First-principles data

| Crystal | Space group | System | Functional | Remark | Formation energy [eV/atom] |
|---|---|---|---|---|---|
| KNdTe2 | R-3m | - | PET-OMat-S (machine-learned potential) | - | -1.43 |
| Bi2SSeTe | R3m | sheet, 1 layer | PBE+D3 | doubtful: it includes the strain energy of another functional's geometry | -0.24 |
| C$_{2}$Si$_{3}$ | Cm, No. 8 | - | PBE | - | 0.51 |
| Mg$_{2}$CdZn$_{3}$O$_{6}$ | P3m1, No. 156 | - | PBE | doubtful: it includes the strain energy of another functional's geometry | -1.80 |
| Li$_{9}$Si$_{4}$ | P6$_{3}$/mmc, No. 194 | - | r²SCAN | doubtful: it includes the strain energy of another functional's geometry | -0.26 |
| ScAlO3 | R3c | - | PBE | doubtful: it includes the strain energy of another functional's geometry | -3.27 |
| ordered Hf$_{0.5}$Zr$_{0.5}$Si | P2$_{1}$/c, No. 14 | - | PBEsol | - | -0.96 |
| titanium disulfide (TiS$_{2}$) | P$\bar{3}$m1, No. 164 | nanosheet, 1 layer | PBE+D3(BJ) | - | -1.30 |